1. Al6As4GaP3 (space group #2), neutral vacancy on the Al sublattice (next to 3 As and 3 P), 28-atom cell, μi = μi(pure element): DFT-r2SCAN ΔEf 1.72 eV
2. ordered YAs0.75Sb0.25 (space group #65), neutral vacancy on the Y sublattice (next to 5 As and 1 Sb), 32 atoms/cell: optB88-vdW mean density of states in a window of roughly ±0.4 eV centred on EF 0.316 states/eV per atom
3. MoNbS8W2 (space group #1), substitutional Ta on the W site (site 1 of 2), substituted fraction x = 1/6: HSE06+D3(BJ) mean density of states in a window of roughly ±0.4 eV centred on EF 0.247 states/eV per atom
4. RhPtPd2Ga2 (space group Pmc21): DFT-PBEsol (remark: without LO-TO splitting) ω_max(Γ) 242 1/cm
5. filled beta-Mn-type Mo3NNi2, substitutional O on the N site, substituted fraction x = 1/4: DFT (LDA) (remark: doubtful: the average over energy may be far from the value at the Fermi level itself, and can even change the other way) mean density of states in a window of roughly ±0.4 eV centred on EF 0.622 states/eV per atom
6. Cu4P2Sc (space group #166), (11-20) face, 9.8 Å thick: DFT-PBEsol surface energy γ 1.34 J m-2
7. ordered Hg0.75Zn0.25S0.5Se0.5 (space group #35), substitutional Cu on the Zn site, substituted fraction x = 1/4: DFT-HSE06 (remark: doubtful: it includes the strain energy of another functional's geometry) substitution energy E_sub 1.94 eV
8. ordered Cd0.25Hg0.25Zn0.5Te (space group #115): SOGGA11 (remark: doubtful: it includes the strain energy of another functional's geometry) formation energy -0.40 eV atom⁻¹
9. ordered In0.75Al0.25P0.5Sb0.25As0.25 (space group #8): DFT (LDA) (remark: doubtful: it includes the strain energy of another functional's geometry) formation energy -0.21 eV atom⁻¹
10. CdSnWO6 (space group P42nm), (100) surface, 4.8 Å film: HISS valence band maximum below the vacuum level 9.03 eV
11. SrSiO3 (space group R-3m): DFT-HSE06 calculated energy gap 6.45 eV
12. S2Se2V5 (space group #12), neutral vacancy on the vanadium sublattice (next to 2 S, 2 Se and 8 V), 27-atom cell, μi = μi(pure element): DFT-PBEsol ΔEf 1.83 eV
13. As2In5NP2 (space group #8): SevenNet-l3i5 (machine-learned potential) Debye temperature from elastic wave velocities 258.2 K
14. Ru3NiAl4 (space group I4/mmm), Mn substituting for Ni, 1 in 4: DFT-PBEsol mean density of states in a window of roughly ±0.4 eV centred on EF 0.486 states/eV per atom, electron spin polarization in an energy window around EF -8.27 %, total magnetization of the cell 3.151 μ_B, maximum spin magnetic moment on a single atom 2.699 μ_B
15. Cl2LuO2Yb (space group #10): r2SCAN+D3(BJ) volume 18.1 Å^3/atom
16. InCoSb (space group F-43m), neutral In vacancy, 24-atom cell, from the pure elements: DFT-PBEsol ΔEf 1.50 eV